Calculated properties

Formula	Symmetry	System	Theory	Remark	Result
TaSi₂	P6₂22	1/3[2-1-10](01-10) slip, between atomic planes 0.66 Å apart	r²SCAN	not checked against measurements	unstable stacking-fault energy, relaxed only along the normal 2927 mJ/m²; fractional slip displacement at the energy maximum, relaxed only along the plane normal 0.28; ideal shear strength (atoms relaxed only normal to the slip plane) 38.88 GPa
α-cristobalite SiO2(101) with 4.9 NH2 per nm²	-	band of the twist of NH2 bonded to Hf and Si (the higher in wavenumber of 2 such; one mode per cell) at the reacting site after the step N-H* + HfCl4 → N-HfCl3* + HCl, 1.6 nm² cell	PBEsol	not checked against measurements; one of several forms of this termination; the product may have lower forms	out-of-plane IR intensity per cell 7.9 km/mol
sublimation Ga2(tBu)4(C2H6NO)2(s) → Ga2(tBu)4(C2H6NO)2(g) (C2H6NO has SMILES CN(C)[O-])	-	molecular crystal, space group P-1, 2 formula units per primitive cell	PBE0-D4//rev-vdW-DF2	the same calculation in rev-vdW-DF2 missed its lab check on differences between like compounds	energy of sublimation in the static-lattice approximation 122.4 kJ/mol; sublimation enthalpy at 298 K, estimated as the static lattice energy magnitude minus 2RT 117.4 kJ/mol; D4 London dispersion contribution to the sublimation energy (no vibrations) 136.4 kJ/mol
fluorinated monoclinic ZrO2(-111), with 18.0 F per nm²	-	etch step *ZrF5 + HF(g) → *ZrF5-F + H (on 1 O) (HF splitting its H-F bond), 1.33 nm² cell	RPBE//r²SCAN+rVV10	not checked against measurements; other bonds change too; the surface is metastable, as it has a lower form	energy of the same dissociation (from the separated reactants to its lowest product found, which may be bonded otherwise than in the equation) 0.92 eV
amorphous mixed oxide of indium, gallium and zinc in the atomic proportions 2:1:2	-	In atom (bonded to 6 O; 3.83 Å from the defect) at interstitial H (charge -1; as H on metal; nearest metals In at 1.9 Å, In at 2.0 Å, Zn at 3.1 Å, Zn at 3.3 Å and Zn at 3.5 Å)	r²SCAN	such values missed their lab check, which had only other elements; a learned potential made the glass; usually not the lowest form at this charge; includes a lasting rearrangement of the glass	¹¹⁵In nuclear quadrupole coupling constant (C_Q) 311 MHz; electric field gradient asymmetry parameter 0.75
monoclinic P21/c HfO₂ doped with 6.25% C on the cation sites	-	stress-free, one quasi-random Hf30C2O64 cell	r²SCAN+rVV10	-	beta angle of the monoclinic unit cell 99.4 deg; cell volume normalised by the number of cation sites 34.36 Å^3
low-density amorphous structure of InGaZnO₄ at 5.53 grams per cubic centimetre	-	O atom (bonded to 2 In and 1 Ga; 3.82 Å from the defect) at an O vacancy holding two H (charge +2; as one H on metal and a hydroxyl; the missing O was bonded to 3 In and 1 Ga; nearest metals Ga at 1.9 Å, In at 2.3 Å, In at 2.4 Å, In at 2.6 Å and In at 3.5 Å)	r²SCAN	such values missed their lab check; a learned potential made the glass; includes a lasting rearrangement of the glass	C_Q(¹⁷O) 6.09 MHz; electric field gradient asymmetry parameter 0.43
Y-doped wurtzite AlN with Y on 25% of cation sites, confined to alternate (0001) planes	-	stress-free, Al36Y12N48 cell	r²SCAN	the same calculation in r2SCAN+rVV10 missed its lab check	basal-plane high-frequency permittivity ε∞,11, 3 ∥ c 5.08; high-frequency dielectric constant parallel to the c axis 4.92
pristine tungsten (110) substrate	-	surface W atom (bonded to 10 W, and to 2 C of the adsorbate; 0.1 Å above the adsorbate-free surface's top heavy atom) beside reacted thiophene (split into C4H4 (on W) and S (on W)), coverage 0.88 per nm²	PBEsol ΔSCF on r²SCAN+rVV10 geometries	its lab check passed, but had no case like this; other products may be lower	tungsten 4f7/2 electron binding energy below the Fermi level after calibration against a single experimental peak 31.27 eV; XPS chemical shift of W 4f7/2 from the substrate component -0.12 eV
a free-standing (101) film of 4 cation layers cut from tetragonal (P42/nmc) HfO2	-	indexed on a 3.6 × 3.6 × 5.2 Å cell, bare	r²SCAN on r²SCAN+rVV10 geometries	not checked against measurements	γ_surf (mean of both faces) 1.31 J/m²; E − E(bulk monoclinic P21/c) 605.3 meV per cation; parent-crystal ΔE vs. bulk monoclinic (P21/c) 147.5 meV per cation; unsigned vacuum potential jump ΔV_vac between opposite faces 0.00 eV
gas-phase reaction LaCp2Cl → LaCp2 + Cl	-	-	a collision-limit estimate on ωB97M(2)//PBE0-D3(BJ)	not checked against measurements	log10 of the upper-bound first-order rate constant (s⁻¹) in the high-pressure limit at 200 °C -42.3; log10 of the upper-bound first-order rate constant (s⁻¹) in the high-pressure limit at 300 °C -32.2; log10 of the upper-bound first-order rate constant (s⁻¹) in the high-pressure limit at 400 °C -25.1
gaseous Mo(NtBu)2(NMe2)	-	name: bis(tert-butylimido)(dimethylamido)molybdenum	B2GP-PLYP-D3(BJ)//ωB97X-D3(BJ)	not checked against measurements	vertical IE 6.47 eV; IE_ad 5.94 eV; vertical first electron affinity 0.80 eV; adiabatic electron affinity 1.04 eV; negative-ion vertical detachment energy 1.09 eV
(EtCp)Ir(CO)₂-based thermal Ir ALD on the Ir(111) substrate with (CH₃)₃CNH₂ as counter-reactant	-	doses: 10 Pa for 2 s then 100 Pa for 10 s, with 5 s purges	a mean-field microkinetic model on RPBE//rev-vdW-DF2 (worse than guessing on published processes)	this model missed its lab check; the precursor already loosens a ligand as it lands; the model has no sink for the precursor's carbon, so any that stays limits growth; unlimited, CVD-like growth from an endless supply of gas, with solid C favoured	net number of Ir atoms deposited per unit area per cycle at 300 °C 0.24 atoms/nm²; net number of Ir atoms deposited per unit area per cycle at 400 °C 4.6 atoms/nm²
β-Ga2O3	C2/m	Pb on Ga's site, on the 4i site with 6 O neighbours at a mean 2.00 Å, with the pure elements as reservoirs	rev-vdW-DF2 with HSE06 band edges	not checked against measurements	formation energy for EF in the middle of the band gap 3.15 eV; most stable charge state with the Fermi level at midgap 1 e
gas-phase HfOF₂ fragmenting into HfF₂ and atomic oxygen	-	-	CCSD(T)//ωB97X-D3(BJ)	not checked against measurements; the spin-orbit correction may lower a closed shell slightly too much	bond strength (BDE, 0 K) 6.74 eV
an isolated pair of neutral Cl and Zn atoms	-	lowest electronic state found, relative to the separate atoms	scalar-relativistic MP2	not checked against measurements	interaction energy at a separation of 1.8 Å -1.218 eV; interaction energy at a separation of 2 Å -2.181 eV
2H-MoSe₂	-	point defect Y_Mo	r²SCAN+rVV10 with HSE06 band edges	the carriers may be the host's own; this method missed its lab check on levels	zero-phonon line (ZPL) for electron capture at q = 0 1.05 eV; Franck–Condon shift for electron capture at charge 0 0.02 eV; full width at half maximum of the emission band at 300 K for electron capture at charge 0 0.08 eV
α-Al2O3	R-3c	Mg on Al's site next to a vacancy of Al, charge -1, spin 1/2, about C1 symmetry, nucleus: Al with 6 O at 1.82 to 2.03 Å, 1.86 Å from the atom with the most spin	HSE06	the ground state is unsure	²⁷Al nuclear quadrupole coupling constant (NQCC) -1.86 MHz; asymmetry parameter η 0.52; spin density integrated over the atom's Voronoi cell -0.004 electrons; site-projected net spin of s character (PAW sphere) -0.002 electrons; p-projected spin magnetization within the atom's PAW sphere -0.004 electrons
CHOH adsorbed on Si-terminated MnP-type RhSi(011) (axes b < a < c)	-	-	r²SCAN+rVV10//rev-vdW-DF2	the same calculation in rev-vdW-DF2 missed its lab check	formation energy relative to CH₄(g), H₂O(g) and H₂(g) 1.65 eV
B2 RuHf	Pm-3m	r2SCAN structure	PBEsol	-	areal ballistic conductance for transport normal to the (001) plane 0.350 ×10¹⁵ S/m²; areal ballistic conductance for transport normal to the (110) plane 0.345 ×10¹⁵ S/m²; areal ballistic conductance for transport normal to the (111) plane 0.341 ×10¹⁵ S/m²
polar dissociation of an isolated C₅F₁₀O molecule to (CF₃)₂CFC(O)CF₂⁺ and F⁻ by electron impact	-	parent molecule: perfluoro(3-methyl-2-butanone)	B2GP-PLYP-D3(BJ)//ωB97X-D3(BJ)	not checked against measurements	thermodynamic energy threshold E_thr at 0 K 10.68 eV
Si₀.₅Ge₀.₅(100)(2×1) with one H at each end of every dimer, after taking up 1.6 × 10¹⁴ HCl/cm²	-	recoil ejection of Cl from the surface, kick along the outward normal to the Cl atom, which has 1 Cl-Si bond to the surface and is outermost, 1.22 nm² cell at 0 K, one trajectory after a recoil of 4.934 eV	r²SCAN molecular dynamics	-	peak pull-back force F_max(Cl) 2.53 eV/Å; Cl rise at F_max 0.60 angstrom; off-normal flight angle at the point of Cl escape 14 deg; surface-parallel component of the Cl kinetic energy at escape 0.04 eV; instantaneous kinetic energy of the substrate atoms as the Cl breaks clear 0.37 eV; maximum atomic displacement in the slab as the Cl atom clears the surface 0.24 angstrom
Hf(NH₂)I₂* → Hf(NH)I₂* + H* on Hf/N-terminated HfN(100)	-	-	optB88-vdW//rev-vdW-DF2	this method puts whole depositions too far uphill; the program warned about an electronic state	reaction energy at infinite separation of the adsorbed species -0.45 eV
gas-phase reaction ZrCl3(OEt) → ZrHCl3 + MeCHO	-	-	CCSD(T)//PBE0-D3(BJ)	not checked against measurements	reaction enthalpy at 298 K 272.3 kJ/mol
an isolated pair of neutral He and V atoms	-	lowest electronic state found, spin-unrestricted	scalar-relativistic ωB97M-V	unlike r2SCAN's	excess of α over β electrons at an interatomic distance of 0.2 Å 1; excess of α over β electrons at an interatomic distance of 0.6 Å 1; excess of α over β electrons at an interatomic distance of 1.1 Å 3; excess of α over β electrons at an interatomic distance of 1.2 Å 3; excess of α over β electrons at an interatomic distance of 1.3 Å 3; excess of α over β electrons at an interatomic distance of 1.4 Å 3
gas-phase reaction La(NHtBu)3 → La(NHtBu)2 + NHtBu	-	-	a collision-limit estimate on CCSD(T)//PBE0-D3(BJ)	not checked against measurements	log10 of the upper-bound first-order rate constant (s⁻¹) in the high-pressure limit at 200 °C -19.9; log10 of the upper-bound first-order rate constant (s⁻¹) in the high-pressure limit at 300 °C -12.7; log10 of the upper-bound first-order rate constant (s⁻¹) in the high-pressure limit at 400 °C -7.7
AlN(10-10), with one NH2 on each top Al and one H on each top N, after adsorbing 8.6 HF per nm²	-	0.93 nm² cell	r²SCAN+rVV10	a rebuilt layer, which a real surface needn't reach	⟨q_Bader⟩, added H, CN_N = 1 0.38 e; average H-N distance for added H with 1 bonded N neighbors 1.020 angstrom
O3 adsorbed on a free monolayer of MoS2, with one top S in 16 missing	-	coverage 0.72 per nm², reacted: split into O (on Mo) and O2 (unbound), 1 O-O bond opened	rev-vdW-DF2//r²SCAN+rVV10	not checked against measurements; other products may be lower	reactive adsorption energy from the gas (negative if exothermic) -5.67 eV
alpha-quartz GeO2	P3121	vacancy of Ge next to a vacancy of O, in its lowest form at each charge	HSEsol	the supercell may bias an open shell's anisotropy; not checked against measurements	change in formation energy per unit tensile biaxial strain in the (001) plane for charge state +1 with the Fermi level at the valence band maximum 113 meV/%; strain sensitivity of the defect formation energy under [100] uniaxial tensile stress, signed minimum over orientations (q = +1, Fermi level at VBM) -41 meV/%; max ∂E_form/∂ε for [100] uniaxial stress, tension positive, maximum taken over orientations, charge state q = +1, εF = VBM 145 meV/%
nitrogen substituting for oxygen in amorphous indium zinc oxide with In:Zn = 2:1	-	mean over sites, Fermi level at the conduction band minimum, against ½N2 and ½O2	HSE06	a learned potential made the glass; not checked against measurements, and a related check on crystals missed; a single hole may be bound too weakly	defect formation energy E^f[X^q] for q = 0 4.73 eV
polar dissociation of an isolated GeHF₂Cl molecule to GeF₂Cl⁺ and H⁻ by electron impact	-	-	B2GP-PLYP-D3(BJ)//ωB97X-D3(BJ)	not checked against measurements	thermodynamic energy threshold E_thr at 0 K 12.33 eV
an interstitial O2 molecule in amorphous Ga-Zn oxide (Ga:Zn = 1:5)	-	at a site beside a void where it rests at charge 0 as a triplet O2 molecule, with O bonded to no metal, and O bonded to Zn at 2.47 Å, Fermi level at the conduction band minimum, against O2 gas	HSE06 (relaxed in HSE06)	a learned potential made the glass; not checked against measurements, and a related check on crystals missed; without dispersion; one site in one model	defect formation energy E^f[X^q] for q = 0 1.16 eV; defect formation energy E^f[X^q] for q = -1 0.23 eV